First-principles data

Compound	Space group	Case	measured	Theory	Computed band gap [eV]
BSi2As	I-42d	-	-	r2SCAN	0.27
VSeS	P3m1	3 + 3 superlattice	-	r²SCAN+SOC	0.00
Mg3ZnSe4	P-43m	-	-	HSE03	3.00
RuCoCuAl	P4mm	-	-	vdW-DF-cx	0.00
Ni	-	-	band gap = 0 eV (a metal, no gap)	r2SCAN	0.00
SrCaMgPAs	Cmc2_1	-	-	HSE06	1.79
AlGaSnBi2	P4/nmm	superlattice with a 1 + 1 repeat	-	HSE06	0.00
CoN	F-43m	-	-	r2SCAN	0.00
BaLaNO	R3m	-	-	r2SCAN	1.24
Ta4WRu3	P4/mmm	-	-	HSE06	0.00
BaSrMgZnN	Pmm2	superlattice with a 2 + 2 repeat	-	EV93	0.00
CuNiO2	P-4m2	superlattice with a 2 + 2 repeat	CuNiO2 (phase not stated): band gap = 2.4 eV (sol-gel film, grain size 115 nm)	HSE06	0.00
CoSn2	I4/mcm	-	-	HSE06	0.00
Ti2SiGe	Pmc2_1	superlattice with a 1 + 1 repeat	-	LDA	0.00
Zr2Ta2Pt4SiGe3	Pm	superlattice with a 1 + 1 repeat	-	PBEsol	0.00
Heusler TaNi2Al	-	-	band gap = 0 eV (Heusler, a metal, no gap)	HSE06	0.00
B1 InN	-	-	InN (phase not stated): band gap = 0.7 eV (298 K, low doping, approximate)	HSE06	0.96
Ti2Pd3Pt3	R-3m	superlattice with a 1 + 1 repeat	-	LDA	0.00
Ca2Pt2Zn	Immm	-	-	HSE06	0.00
LiTlBr4	C2/m	-	-	rev-vdW-DF2	1.05
Rh5Sn	Cmmm	-	-	r2SCAN	0.00
3R-TaS2	-	-	-	r²SCAN+D3(BJ)	0.00
VPd2	Immm	-	-	HSEsol+SOC	0.00
TaSeS	R3m	superlattice with a 1 + 1 repeat	TaSeS (phase not stated): band gap = 0 eV (a metal, no gap)	HSE06+D3(BJ)	0.00